When Cr2AlB (space group P63/mmc) (-1.6% uniaxial strain along [11-20]) is calculated with r2SCAN+rVV10, the atomic volume is 11.1 Å^3/atom.
We ran r2SCAN+D3(BJ) on TiMoSSe3 (space group P3m1, #156) (+1.6% (0001) biaxial strain, out-of-plane dimension fixed) and found that its theoretical band gap is 0.00 eV.
When HfSi5C6 (space group R3, #146) (biaxially strained by -1.5% in the (0001) plane) is calculated with HSE06, the theoretical band gap is 2.23 eV.
When IrAu3 (space group I4/mmm, #139) (using the IrPt3 cell parameters) is calculated with HSE03, the theoretical band gap is 0.00 eV.
When Tl2TeSeO6F2 (space group Pm, #6) is calculated with HSE06 (remark: doubtful: it includes the strain energy of another functional's geometry), the mixing energy relative to TlSeO3F and TlTeO3F in the P21/m structure is -1.438 meV/atom.
As measured, GeTe (R3m) has an optical gap of 0.8 eV (crystalline, approximate absorption edge, probably Burstein-shifted above the true gap). When GeTe (space group P63/mmc, #194) is calculated with r2SCAN, the theoretical band gap is 0.00 eV.
We ran r2SCAN on ordered CaAl1.5Ga0.5Te4 (space group Pm, #6) and found that its conduction-band effective mass is 0.32 mₑ.
Measurements on unstrained BP (F-43m) find a thermal conductivity of 490 W/(m K). We ran r2SCAN on zincblende BP (sheared by +3% between the [001] and [110] axes) and found that its lowest Γ-point phonon frequency excluding acoustic modes (imaginary reported as negative) is 802.0 cm-1, its mean phonon thermal conductivity κph at a temperature of 300 K is 459.1 W m⁻¹ K⁻¹ and its average lattice thermal conductivity of the isotopically pure crystal at 300 K is 512.6 W m⁻¹ K⁻¹.
When Au2AgSn3In2 (space group P-4m2, #115) is calculated with HSE06, the average DOS within approximately ±0.2 eV of the Fermi level is 0.366 states/eV per atom.
In experiments on unstrained CaSnO3 (perovskite, Pnma), the static permittivity is 14 (ceramic, 293 K, at 1 MHz). When CaSnO3 (space group Cmcm) (+1% uniaxial strain along [100]) is calculated with PBEsol, the total (electronic + ionic) dielectric constant is 14.0.
When Co6Zn3Si2Ge (space group Cmmm, #65) is calculated with r2SCAN, the theoretical band gap is 0.00 eV.
We ran r2SCAN on CsCa4P2As (space group P4/mmm, #123) and found that its atomic volume is 35.1 Å^3/atom.